## TiNb<sub>4</sub>C<sub>5</sub> (space group #166)
PET-OMat-S (machine-learned potential) results
bulk modulus B<sub>0</sub>: 278 GPa